{"compound": "TlPbNpBr6", "space_group": "Cc", "method": "HSE06", "calculated least direct gap [eV]": 3.23}